Calculated properties

Crystal, Space group, Case, Functional, Result
Lu₂TeSeH₂, P6̄m2, 1/1 superlattice, r²SCAN, static permittivity 15.5
CaTiPt₂Sn, I4̄m2, -, optB86b-vdW, energy of formation -0.80 eV per atom
InAl₆N₇, R3m, -, GGA-PBEsol, bulk modulus 188 GPa
chalcopyrite ZnSiSb₂, -, -, HSE, calculated smallest direct gap 1.297 eV; hole mass (harmonic mean over directions) 0.147 m_e
Cu₂MgSiTe₄, I4̄2m, -, WC, calculated smallest direct gap 0.647 eV
MgScIrCu, F4̄3m, -, LDA (VWN), density of states within about 0.2 eV of the Fermi level 0.558 states/eV per atom; mean Fermi velocity 4.869 10⁵ m/s
Cs2PbBr4, C2/m, -, GGA-PBEsol, calculated band gap 2.74 eV
Hf₂GaSb₃, P4̄m2, under an applied pressure of 6 GPa, r²SCAN, density of states within about 0.2 eV of the Fermi level 0.315 states/eV per atom